Computed values

Ta2MnFe5B2 (P4/mbm) | GGA-PBE | net magnetization 0.00 μB per atom